Computed values

bixbyite In2O3 (Ia-3), N on O's site next to Zn on In's site, charge +3, spin 1/2, on the In site with 6 O at a mean 2.19 Å, about C1 symmetry, nucleus: In with 6 O at 2.10 to 2.24 Å, 3.03 Å from the atom with the most spin by hybrid DFT (HSE06) -> ¹¹⁵In nuclear quadrupole coupling constant 162 MHz, η 0.17, Voronoi atomic spin population ρ 0.008 electrons, atomic s spin population ρ$_{s}$ (PAW sphere) 0.004 electrons, N$_{p}$↑ − N$_{p}$↓ in the atom's PAW sphere 0.004 electrons, N$_{d}$↑ − N$_{d}$↓ in the atom's PAW sphere 0.003 electrons